Calculated properties

Formula & System & Theory & Remark & Result \\
\hline
*HCHO → *CH₂ + *O on TaSi₂(10-12) (Si-terminated) & - & harmonic transition-state theory on optB88-vdW//rev-vdW-DF2 & the same calculation in rev-vdW-DF2 missed its lab check on barriers; the surface itself rearranges & 200 °C forward rate constant, log10(k/s⁻¹) 5.4; 300 °C forward rate constant, log10(k/s⁻¹) 6.8; 400 °C forward rate constant, log10(k/s⁻¹) 7.8; log₁₀(k_−1/s⁻¹), reverse step, per site with θ = 1 for each reacting adsorbate, T = 300 °C -6.1; log₁₀ of the surface reaction probability per collision from the gas phase at 300 °C 0.0 \\
*AlH(CH₃)₂ → *Al(CH₃)₂ + *H on RuAl(100) (Al-terminated) & - & harmonic transition-state theory on optB88-vdW//rev-vdW-DF2 & the same calculation in rev-vdW-DF2 missed its lab check on barriers & 200 °C forward rate constant, log10(k/s⁻¹) 3.2; 300 °C forward rate constant, log10(k/s⁻¹) 5.1; 400 °C forward rate constant, log10(k/s⁻¹) 6.4; log₁₀(k_−1/s⁻¹), reverse step, per site with θ = 1 for each reacting adsorbate, T = 300 °C 11.2; log₁₀ of the surface reaction probability per collision from the gas phase at 300 °C 0.0 \\
decomposition of adsorbed Al(CH₂CHCH₂)(CH₃) to adsorbed Al(CH₂CHCH₂) and adsorbed CH₃ on Al/Rh-terminated RhAl(110) & - & harmonic transition-state theory on rev-vdW-DF2 & this method missed its lab check on barriers & 200 °C forward rate constant, log10(k/s⁻¹) 3.6; 300 °C forward rate constant, log10(k/s⁻¹) 5.4; 400 °C forward rate constant, log10(k/s⁻¹) 6.7; log₁₀(k_−1/s⁻¹), reverse step, per site with θ = 1 for each reacting adsorbate, T = 300 °C 8.6 \\
reaction Al(CH3CH(CH2)CH3)2(acac)* → Al(CH3CH(CH2)CH3)2* + acac* on Al-terminated θ-CuAl2(001) & acac: acetylacetonate & harmonic transition-state theory on r2SCAN+rVV10//rev-vdW-DF2 & the same calculation in rev-vdW-DF2 missed its lab check on barriers; DFT didn't follow the whole path & 200 °C forward rate constant, log10(k/s⁻¹) -0.9; 300 °C forward rate constant, log10(k/s⁻¹) 1.8; 400 °C forward rate constant, log10(k/s⁻¹) 3.7; log₁₀ of the surface reaction probability per collision from the gas phase at 300 °C -1.6 \\
reaction cyclo[C(CH2CH3)CH2CH2CHCH]* → EtCpH* + H* on Ru/Si-terminated CsCl-type RuSi(110) & EtCpH: 1-ethylcyclopentadiene & harmonic transition-state theory on RPBE//rev-vdW-DF2 & - & 200 °C forward rate constant, log10(k/s⁻¹) 6.3; 300 °C forward rate constant, log10(k/s⁻¹) 7.5; 400 °C forward rate constant, log10(k/s⁻¹) 8.4; log₁₀(k_−1/s⁻¹), reverse step, per site with θ = 1 for each reacting adsorbate, T = 300 °C 7.0 \\
hydrogen abstraction from HCOOH* by hfac* yielding HCOO* and Hhfac* on the (0001) face of ruthenium & Hhfac: hexafluoroacetylacetone (enol), hfac: hexafluoroacetylacetonate & harmonic transition-state theory on optB88-vdW//rev-vdW-DF2 & the same calculation in rev-vdW-DF2 missed its lab check on barriers; a lower minimum lies just before the saddle & base-10 logarithm of the per-site forward rate constant in s⁻¹ at 200 °C and unit coverages 12.4; base-10 logarithm of the per-site forward rate constant in s⁻¹ at 300 °C and unit coverages 12.4; base-10 logarithm of the per-site forward rate constant in s⁻¹ at 400 °C and unit coverages 12.4 \\
dissociation of adsorbed SiHCl into adsorbed SiCl and H on Rh(211) & - & harmonic transition-state theory on rev-vdW-DF2 & this method missed its lab check on barriers & 200 °C forward rate constant, log10(k/s⁻¹) 11.6; 300 °C forward rate constant, log10(k/s⁻¹) 11.8; 400 °C forward rate constant, log10(k/s⁻¹) 12.0; log₁₀(k_−1/s⁻¹), reverse step, per site with θ = 1 for each reacting adsorbate, T = 300 °C 0.8 \\
reaction Ni(CH2CHCH2)(Cp)* → Ni(CH2CHCH)(Cp)* + H* on Ni/Si-terminated NiSi(111) & - & harmonic transition-state theory on r2SCAN+rVV10//rev-vdW-DF2 & the same calculation in rev-vdW-DF2 missed its lab check on barriers & 200 °C forward rate constant, log10(k/s⁻¹) 1.2; 300 °C forward rate constant, log10(k/s⁻¹) 3.3; 400 °C forward rate constant, log10(k/s⁻¹) 4.8; log₁₀(k_−1/s⁻¹), reverse step, per site with θ = 1 for each reacting adsorbate, T = 300 °C -13.6; log₁₀ of the surface reaction probability per collision from the gas phase at 300 °C 0.0 \\
reaction CH₃N(CH)CH₃* + O* → CH₃N(C)CH₃* + OH* on the W(110) surface & - & harmonic transition-state theory on rev-vdW-DF2 & this method missed its lab check on barriers & base-10 logarithm of the per-site forward rate constant in s⁻¹ at 200 °C and unit coverages 1.6; base-10 logarithm of the per-site forward rate constant in s⁻¹ at 300 °C and unit coverages 3.6; base-10 logarithm of the per-site forward rate constant in s⁻¹ at 400 °C and unit coverages 5.1; log₁₀(k_−1/s⁻¹), reverse step, per site with θ = 1 for each reacting adsorbate, T = 300 °C 9.5 \\
dissociation of adsorbed MoO(CH₃)Cl₂ into adsorbed Mo(CH₃)Cl₂ and O on Mo(110) & - & harmonic transition-state theory on RPBE//rev-vdW-DF2 & a bond is so stretched that an adsorbate may be little more than its pieces; an earlier saddle may be higher; further bonds break past the saddle & 200 °C forward rate constant, log10(k/s⁻¹) 10.4; 300 °C forward rate constant, log10(k/s⁻¹) 10.9; 400 °C forward rate constant, log10(k/s⁻¹) 11.2 \\
hydrogen abstraction from H₂O* by hfac* yielding OH* and Hhfac* on the (111) face of iridium & Hhfac: hexafluoroacetylacetone (enol), hfac: hexafluoroacetylacetonate & harmonic transition-state theory on optB88-vdW//rev-vdW-DF2 & the same calculation in rev-vdW-DF2 missed its lab check on barriers; a lower minimum lies just before the saddle & base-10 logarithm of the per-site forward rate constant in s⁻¹ at 200 °C and unit coverages 9.1; base-10 logarithm of the per-site forward rate constant in s⁻¹ at 300 °C and unit coverages 9.5; base-10 logarithm of the per-site forward rate constant in s⁻¹ at 400 °C and unit coverages 9.8 \\
the reaction CH2CH* → CH2C* + H* on Si-terminated CoSi2(111) & - & harmonic transition-state theory on RPBE//rev-vdW-DF2 & - & 200 °C forward rate constant, log10(k/s⁻¹) 3.5; 300 °C forward rate constant, log10(k/s⁻¹) 5.3; 400 °C forward rate constant, log10(k/s⁻¹) 6.6; log₁₀(k_−1/s⁻¹), reverse step, per site with θ = 1 for each reacting adsorbate, T = 300 °C 8.6 \\